First-principles data

Task: estimate the MACE-MPA-0 (machine-learned potential) result for Al3GaO6 in Cm.
Answer: energy of mixing from Ga2O3 and Al2O3 in the C2/m structure 15.10 meV/atom